DFT results

compound; symmetry; system; method; remark; result
reaction HfCp(NH)* → HfCpN* + H* on Hf/N-terminated HfN(100); -; -; harmonic transition-state theory on rev-vdW-DF2; "this method missed its lab check on barriers; the program warned about an electronic state; the barrier may be too low, as DFT didn't follow the whole path"; "200 °C forward rate constant, log10(k/s⁻¹) 2.8; 300 °C forward rate constant, log10(k/s⁻¹) 4.5; 400 °C forward rate constant, log10(k/s⁻¹) 5.7; log10 of the reverse rate coefficient in s⁻¹ per surface site at 300 °C, for unit coverages of the reacting species 8.4"
(2×2)-O_hcp/Ru(0001) at θ_O = 0.25; -; "C atom (bonded to H, N and C; one of 2 alike) of intact adsorbed pyridine, adsorbed at an areal density of 0.99/nm²"; r²SCAN on r²SCAN+rVV10 geometries; -; "net Bader charge of the carbon atom in the ground state 0.49 e; net Bader charge of the core-ionized carbon atom, core-hole charge included -0.76 e; screening electrons gained by the adsorbate with the core hole (Bader count, which overstates charge transfer) 0.77"
InGaZnO4 quenched into the amorphous state at 270 K ps⁻¹; -; "In atom (with a share of the trapped electrons; neighbours O at 2.22, 2.32 and 2.52 Å; nearest metal Zn at 3.06 Å; 3.89 Å from the defect) at interstitial H (charge -1; as a hydroxyl; nearest metals Zn at 2.4 Å, Ga at 2.4 Å, Ga at 2.8 Å, Ga at 3.4 Å and Ga at 3.6 Å)"; DFT-r2SCAN; "such values missed their lab check, which had only other elements; a learned potential made the glass; metals trap two of the electrons, and in HSE06 such forms are almost never as stable as charge +1; includes a lasting rearrangement of the glass"; "¹¹⁵In quadrupole coupling C_Q (eQV_zz/h) -266 MHz; electric field gradient asymmetry parameter 0.51"
α-quartz SiO2; P3221; interstitial N, charge -1, atom: N with 1 O at 1.46 Å and 2 Si at 1.70 Å, part of the defect; r²SCAN ΔSCF; such values missed their lab check; "N 1s core-level binding energy shift relative to substitutional N on the O site in charge state -1 3.48 eV; initial-state N 1s binding-energy shift with respect to the N_O defect with charge -1 3.41 eV; final-state contribution to the N 1s core-level shift relative to N on the O site in charge state -1 0.07 eV"
bare CoSi2(111), ending in a Si-Co-Si trilayer; -; "C atom (in C8H21N2Si; bonded to N and 3 C; C-N 1.48 Å, C-C 1.52 to 1.53 Å) of reacted SiH2(NHtBu)2 (split into C8H21N2Si (on Co and Si) and H (on Co and Si)), coverage 0.91 per nm²"; r²SCAN+rVV10; other products may be lower; vertical distance above the highest heavy atom of the adsorbate-free surface 4.0 angstrom
initially bare cubic TaN(100), after replacing 7.8 N per nm² by O; -; removal of one surface atom as TaO2(g), 0.77 nm² cell; RPBE//r²SCAN+rVV10; "not checked against measurements; a rebuilt layer, which a real surface needn't reach; an upper bound; the starting surface has a lower form"; energy required for removal at the least strongly held site found, any ligands being taken from the surface 7.39 eV
amorphous HfO2 with 6.7 OH per nm²; -; reaction O-H* + HfCl4 → O-HfCl3* + HCl (first ligand exchange), 1.19 nm² cell; HSE06-D3(BJ)//r²SCAN+rVV10; "not checked against measurements; one patch of a glass that a learned potential made"; "reactant adsorption energy (negative if bound) -3.03 eV; energy of reaction between isolated reactants and isolated products -1.68 eV; reaction energy from separated reactants to adsorbed products, before desorption -2.02 eV; product desorption energy 0.35 eV"
gaseous WCl5(SH); -; name: pentachloro(sulfanyl)tungsten; ωB97M-V//ωB97X-D3(BJ); -; "weight of W-centered 5d orbitals in the relaxed anion's excess-electron orbital 65 %; weight of Cl-centered 3p orbitals in the relaxed anion's excess-electron orbital 30 %; excess-electron orbital RMS radius (optimised anion) 1.8 angstrom"
interstitial hydrogen in amorphous indium gallium zinc oxide (In:Ga:Zn = 4:1:1); -; independent structural model 4 with 174 atoms; DD-PBE0 + transition-state theory with r²SCAN prefactors; "a learned potential made the glass; the activation energy is too high, to judge by measurements"; "log10 diffusion coefficient (cm²/s) of the defect with charge +1 at T = 100 °C -19.7; log10 diffusion coefficient (cm²/s) of the defect with charge +1 at T = 200 °C -15.7; log10 diffusion coefficient (cm²/s) of the defect with charge +1 at T = 300 °C -13.1; log10 diffusion coefficient (cm²/s) of the defect with charge +1 at T = 400 °C -11.3"
gas-phase dissociative electron attachment e⁻ + SeH(tBu) → Se(tBu)⁻ + H; -; -; ωB97M-V//ωB97X-D3(BJ); not checked against measurements; Eth (thermochemical, 0 K) 1.34 eV
gas-phase reaction ZnMe(OCH2CF3) → ZnMe + OCH2CF3; -; -; ωB97M(2)//PBE0-D3(BJ); not checked against measurements; bond dissociation enthalpy, ΔH_298 397.5 kJ/mol
cubic TiN; Fm-3m; isolated 1.8 nm thick (110) slab, 12 monolayers; DFT-r2SCAN; "magnetic here, unlike the bulk, perhaps spuriously; functionals differ widely on its moments"; Fermi-level DOS per atom 0.450 states/(eV atom)
single gas-phase pair of neutral Si and Ag atoms; -; zero of energy at infinitely separated atoms, lowest electronic state obtained; scalar-relativistic MP2; "not checked against measurements; less sure, as one determinant describes the pair poorly"; interaction energy at a separation of 0.8 Å 272.4 eV
exchange reaction MoI4(g) + Al(CH3)2Cl(g) → MoClI3(g) + Al(CH3)2I(g); -; -; collision-limit rate theory on PBE0-D3(BJ)//ωB97X-D3(BJ); "not checked against measurements; no saddle was found, and the real rate may be far lower"; "log10 rate constant (upper bound, cm3 molecule-1 s-1, 100 °C, high-P limit) -11.7; log10 rate constant (upper bound, cm3 molecule-1 s-1, 200 °C, high-P limit) -11.0; log10 rate constant (upper bound, cm3 molecule-1 s-1, 300 °C, high-P limit) -10.6; log10 rate constant (upper bound, cm3 molecule-1 s-1, 400 °C, high-P limit) -10.3"
conversion of HBr and Ga(OH)2(NH2)(H2O) to NH3 and GaBr(OH)2(H2O) in an aqueous medium; -; undissociated solutes at 1 mol L⁻¹ in pure water, no explicit solvent molecules; r²SCAN-D4/SMD//B3LYP-D4; checked against only a few measurements; reaction free energy at 25 °C -31.4 kJ/mol
clean (110) facet of Mo; -; "bis(tert-butylimido)bis(dimethylamido)molybdenum adsorbed on a full inhibitor layer of 3-hexyne (bound by hexyne → C6H9* + ½ H2; 3.3 per nm²), 1.54 nm² supercell, gas pressure 10 Pa"; transition-state theory on optB88-vdW//r²SCAN+rVV10; "not checked against measurements; its electronic state is in doubt; with estimated vibrations"; log10(θ) at adsorption-desorption equilibrium for the intact molecule, 250 °C, reactions ignored -7.1
gas-phase dissociation Bi(NMe2)⁺ → Bi + NMe2⁺; -; -; ωB97M-V//ωB97X-D3(BJ); "not checked against measurements; a ground state's spin is unsure; the ion is taken intact, though it has a lower isomer"; dissociation energy at 0 K 3.50 eV
amorphous In-Zn oxide (In:Zn = 2:1); -; "O atom (bonded to 4 In; 4.00 Å from the defect) at an O vacancy holding two H (charge 0; as two H on metals; the missing O was bonded to 4 In; nearest metals In at 2.1 Å, In at 2.2 Å, In at 2.7 Å, In at 3.0 Å and In at 3.5 Å)"; DFT-r2SCAN; "not checked against measurements; a learned potential made the glass; the structure isn't a minimum in HSE06; with the core hole its sign may differ"; "initial-state O 1s core-level binding energy shift relative to the O average in the defect-free film 0.28 eV; initial-state contribution to the O 1s binding energy shift, referenced to the same atom with no defect present -0.10 eV"
pristine α-Al2O3(0001); -; reaction Al(acac)3* + 3 H* (on O) → Al vacancy holding 3 H + Al(acac)3(g) at a top Al atom (originally bonded to 3 O), A = 1.37 nm² per surface cell; HSE06-D3(BJ)//r²SCAN+rVV10; "not checked against measurements; a state may be metastable; crowded by its periodic images"; energy to desorb the etch product 4.94 eV
interstitial H in amorphous Ga-Zn oxide (Ga:Zn = 5:1); -; mean over samples; r²SCAN + transition-state theory; "a learned potential made the glass; the activation energy is too high, to judge by measurements"; activation energy Ea for diffusion of the defect with charge +1 between 100 and 400 °C 1.28 eV
Ag adatom on freestanding h-BN monolayer with a B vacancy, biaxially stretched by 6%; -; -; RPBE on r²SCAN+rVV10 geometries; the same calculation in r2SCAN+rVV10 missed its lab check; "Eb at the lowest-energy site, relative to the free atom (positive = bound) 3.21 eV; ΔETS for atom permeation, referenced to the gas-phase atom -2.36 eV; ΔE at the most stable site, relative to an adatom on the defect-free sheet -3.40 eV; ΔETS for passing through the sheet (ref. adatom on pristine sheet) -2.55 eV"
asymmetric 71° grain boundary (1 0 1)/(-4 3 -5) in D022 Al3Ti; -; -; LAK + Landauer transport; the same calculation in r2SCAN missed its lab check on pure metals' clean boundaries; "Sharvin-corrected specific resistance 2.70 fΩ m²; R̄ (incident from (1 0 1) grain) 59.9 %; R̄ (incident from (-4 3 -5) grain) 57.7 %; areal Landauer conductance 0.2176 ×10¹⁵ S/m²"
single Cr atom on free-standing monolayer 1H-MoTe2 with a single Mo vacancy; -; relaxed adsorbed position, 62 atoms per periodic cell of the sheet; HSE06+rVV10 on r²SCAN+rVV10 geometries; -; "E_HOMO − E_vac (atom side) -4.95 eV; lowest unoccupied level relative to vacuum on the atom side -4.15 eV"
an O vacancy holding two H in amorphous In-Zn oxide (In:Zn = 1:3); -; mean over sites; HSE06 + transition-state theory with r²SCAN prefactors; "a learned potential made the glass; not checked against measurements; in r2SCAN it would probably ionise first at some sites; a larger cell would probably lower r2SCAN's barrier at some sites"; "log₁₀(k/s⁻¹), 2 M–H → M–H + hydroxyl via the lowest barrier, charge state 0, 100 °C -2.9; log₁₀(k/s⁻¹), 2 M–H → M–H + hydroxyl via the lowest barrier, charge state 0, 250 °C 1.6; log₁₀(k/s⁻¹), 2 M–H → M–H + hydroxyl via the lowest barrier, charge state 0, 400 °C 4.2"
reaction 2 MoOCl4(g) + 7 SiH2I2(g) → MoSi2(s) + MoO2Cl2(g) + 3/2 SiCl4(g) + 7/2 SiI4(g) + 7 H2(g); -; -; CCSD(T) with measured sublimation enthalpies and rev-vdW-DF2's formation energy of the solid; -; ΔrH(298 K) -7.69 eV
uncovered (111) face of aluminum; -; "Cl atom (in Cl3Si; bonded to Si; one of 2 alike) of reacted SiCl4 (split into Cl3Si (on Al) and Cl (on Al)), adsorbed at an areal density of 0.91/nm²"; r²SCAN on r²SCAN+rVV10 geometries; other products may be lower; "net Bader charge of the chlorine atom in the ground state -0.74 e; net Bader charge of the core-ionized chlorine atom, core-hole charge included -0.06 e; screening electrons gained by the adsorbate with the core hole (Bader count, which overstates charge transfer) 0.50"
O vacancy near the interface of SiO2 on relaxed Si0.25Ge0.75(001); -; 0.1 Å into the Si0.25Ge0.75 from interface 1, total charge 0, reaction: Si-Si + H2O → Si-OH + H-Si; HISS; "one path at one site in one model; not checked against measurements"; "forward reaction barrier 2.42 eV; reverse barrier 2.21 eV; energy of the final state relative to the initial state 0.20 eV"
perovskite CaTiO3; -; (111) film at -2% biaxial strain, space group P21/c, pseudocubic axes a ≤ b ≤ c; DFT (LDA); the same calculation in PBEsol on the r2SCAN+rVV10 structure missed its lab check; "ε∞,aa 6.29; clamped-ion permittivity along the b axis 6.27; high-frequency dielectric constant along c 6.27"
bare W(110); -; "(cyclopentadienyl)tris(dimethylamido)hafnium adsorbed on a full inhibitor layer of butylphosphonic acid (bound by BuPO3H2 → PC4H10O3* + ½ H2; 5.4 per nm²), 1.48 nm² cell"; optB88-vdW//r²SCAN+rVV10; not checked against measurements; molecular adsorption energy, E(surface + molecule) − E(surface) − E(molecule) -0.91 eV
gas-phase ion-pair formation e⁻ + GaH3(PMe3) → GaH2(PMe3)⁺ + H⁻ + e⁻; -; -; r²SCAN-D4//ωB97X-D3(BJ); not checked against measurements; Eth (thermochemical, 0 K) 8.02 eV
β-Si3N4(0001) surface terminated with 6.0 OH nm⁻² and 6.0 NH nm⁻²; -; "reaction O-[C3H9Si]* + HfCl4 → O-HfCl3* + [C3H9Si]Cl at a full inhibitor layer of (dimethylamino)trimethylsilane (bound by SiMe3(NMe2) + H* → SiC3H9* + C2H7N; 2.0 per nm²), slab cell with a surface area of 1.50 nm²"; rev-vdW-DF2//r²SCAN+rVV10; "not checked against measurements; the slab has a lower form"; "energy of the transition state with respect to the separated reactants 1.74 eV; activation energy Ea referenced to the adsorbed state 1.99 eV; ΔE, separated reactants → adsorbed products 0.64 eV; ΔE, separated reactants → separated products 0.80 eV"
intermediate in the gas-phase formation of NbHI4 and BH2I from NbI5 and BH3 via ligand exchange; -; singlet state, after bond formation but before bond cleavage; PW6B95-D3(BJ)//ωB97X-D3(BJ); not checked against measurements; enthalpy relative to the separated reactants at 298 K -91.2 kJ/mol